Computed values

Crystal, Space group, System, Theory, Remark, Result
Ta2NbAsP2, Amm2, "(110) surface, 9.5 Å film", r2SCAN meta-GGA, -, electron work function 4.47 eV
titanium gallium oxide (TiGaO3), "R3c, no. 161", -, r2SCAN meta-GGA, -, magnetic moment per atom 0.20 μB/atom
magnesium yttrium hafnium oxide (MgY2HfO6), "R3, no. 146", "neutral vacant yttrium site (site 2 of 2), vs. pure elements, 40 atoms/cell", r2SCAN-L, doubtful: it includes the strain energy of another functional's geometry, energy of formation 12.65 eV
ZnGaBi, F-43m, "neutral Zn-on-Bi antisite, 24-atom cell, from the pure elements", optB88-vdW, doubtful: it includes the strain energy of another functional's geometry, energy of formation 0.10 eV